Computed values

compound & functional & remark & longest Ti-Cl bond length in the adsorbate [Å] \\
\hline
TiCpCl2 adsorbed on Si/Ti-terminated Ti5Si3(0001) & rev-vdW-DF2 & the program warned about an electronic state; an adsorbate's ring lies on the surface, and has nearly left its metal & 2.51 \\